Calculated properties

DD-r2SCAN gives a Pb_Hf center in baddeleyite-type HfO₂ (in its lowest form at each charge) (remark: the supercell may bias an open shell's anisotropy; not checked against measurements) a lowest eigenvalue of the elastic dipole tensor in charge state +1, with the Fermi level at the VBM (positive for lattice expansion) of 2.6 eV, an elastic dipole tensor, middle principal component, q = +1, EF at VBM, positive if the defect expands the lattice of 7.8 eV and a P_max(q = +1, EF = E_VBM), largest eigenvalue of the elastic dipole tensor (positive = expansion) of 11.0 eV.
hybrid DFT (HSE06) predicts that the N_C-O_C complex in 4H-SiC (in its lowest form at each charge) (remark: not checked against measurements) has a lowest eigenvalue of the elastic dipole tensor in charge state +1, with the Fermi level at the VBM (positive for lattice expansion) of -14.9 eV, an elastic dipole tensor, middle principal component, q = +1, EF at VBM, positive if the defect expands the lattice of -3.6 eV and a P_max(q = +1, EF = E_VBM), largest eigenvalue of the elastic dipole tensor (positive = expansion) of 21.6 eV.
hybrid DFT (HSE06) gives a Pd_Si center in Si (in its lowest form at each charge) (remark: the spin is unsure) a lowest eigenvalue of the elastic dipole tensor in charge state -1, with the Fermi level at the VBM (positive for lattice expansion) of -8.4 eV, an elastic dipole tensor, middle principal component, q = -1, EF at VBM, positive if the defect expands the lattice of -2.5 eV and a P_max(q = -1, EF = E_VBM), largest eigenvalue of the elastic dipole tensor (positive = expansion) of 7.1 eV.
DFT (r2SCAN) gives an As_N center in AlN (in its lowest form at each charge) (remark: the spin is unsure; not checked against measurements) a lowest eigenvalue of the elastic dipole tensor in charge state +2, with the Fermi level at the VBM (positive for lattice expansion) of 14.0 eV, an elastic dipole tensor, middle principal component, q = +2, EF at VBM, positive if the defect expands the lattice of 21.2 eV and a P_max(q = +2, EF = E_VBM), largest eigenvalue of the elastic dipole tensor (positive = expansion) of 28.0 eV.
DFT (r2SCAN) predicts that the N_O-Vac_O complex in hexagonal La₂O₃ (in its lowest form at each charge) (remark: the supercell may bias an open shell's anisotropy; not checked against measurements) has a lowest eigenvalue of the elastic dipole tensor in charge state 0 (positive for lattice expansion) of 2.3 eV, a median of the three elastic dipole tensor eigenvalues for the defect with charge 0 (positive when the crystal tends to expand) of 7.5 eV and a largest principal value of the elastic dipole tensor in charge state 0 (positive for lattice expansion) of 7.7 eV.
DD-r2SCAN predicts that interstitial Si in alpha-quartz SiO2 (P3221) (in its lowest form at each charge) (remark: a doubtful state; the supercell may bias an open shell's anisotropy; depends on the cell's size; not checked against measurements) has a lowest eigenvalue of the elastic dipole tensor in charge state +1, with the Fermi level at the VBM (positive for lattice expansion) of -3.3 eV, an elastic dipole tensor, middle principal component, q = +1, EF at VBM, positive if the defect expands the lattice of 10.3 eV and a P_max(q = +1, EF = E_VBM), largest eigenvalue of the elastic dipole tensor (positive = expansion) of 19.9 eV.
RPBE predicts that a Vac_Co center in epsilon-CoSi (remark: not checked against measurements) has a lowest principal value of the force dipole tensor (positive when it dilates the crystal) of -4.2 eV, a median of the three elastic dipole tensor eigenvalues (positive when the crystal tends to expand) of -4.2 eV and a highest principal component of the elastic dipole tensor, P_max (positive for expansion of the host) of -3.3 eV.
DFT (r2SCAN) gives the W_In-Zn_Ga complex in ZnGaInO₄ (P2/m) (with its cations ordered, in its lowest form at each charge) (remark: not checked against measurements) a lowest eigenvalue of the elastic dipole tensor in charge state +2, with the Fermi level at the VBM (positive for lattice expansion) of -1.1 eV, an elastic dipole tensor, middle principal component, q = +2, EF at VBM, positive if the defect expands the lattice of 6.7 eV and a P_max(q = +2, EF = E_VBM), largest eigenvalue of the elastic dipole tensor (positive = expansion) of 16.7 eV.
DD-r2SCAN predicts that vanadium incorporated on the Si sublattice in beta-Si₃N₄ (in its lowest form at each charge) (remark: not checked against measurements) has a lowest eigenvalue of the elastic dipole tensor in charge state +1, with the Fermi level at the VBM (positive for lattice expansion) of 4.5 eV, an elastic dipole tensor, middle principal component, q = +1, EF at VBM, positive if the defect expands the lattice of 6.6 eV and a P_max(q = +1, EF = E_VBM), largest eigenvalue of the elastic dipole tensor (positive = expansion) of 7.4 eV.
DD-r2SCAN predicts that the N_O-N_O complex in cubic In₂O₃ (in its lowest form at each charge) (remark: the supercell may bias an open shell's anisotropy; not checked against measurements) has a lowest eigenvalue of the elastic dipole tensor in charge state +1, with the Fermi level at the VBM (positive for lattice expansion) of -1.7 eV, an elastic dipole tensor, middle principal component, q = +1, EF at VBM, positive if the defect expands the lattice of 5.6 eV and a P_max(q = +1, EF = E_VBM), largest eigenvalue of the elastic dipole tensor (positive = expansion) of 9.5 eV.
HSEsol predicts that the Vac_Ge-Vac_Si complex in zinc-blende SiGe (an ordered alloy, in its lowest form at each charge) (remark: the spin is unsure; not checked against measurements) has a lowest eigenvalue of the elastic dipole tensor in charge state -2, with the Fermi level at the VBM (positive for lattice expansion) of -19.3 eV, an elastic dipole tensor, middle principal component, q = -2, EF at VBM, positive if the defect expands the lattice of -19.3 eV and a P_max(q = -2, EF = E_VBM), largest eigenvalue of the elastic dipole tensor (positive = expansion) of -11.8 eV.
DFT (PBEsol) predicts that Ni on Al's site in L12 Al3Sc (Pm-3m) (remark: not checked against measurements) has a lowest principal value of the force dipole tensor (positive when it dilates the crystal) of -5.0 eV, a median of the three elastic dipole tensor eigenvalues (positive when the crystal tends to expand) of -2.7 eV and a highest principal component of the elastic dipole tensor, P_max (positive for expansion of the host) of -2.7 eV.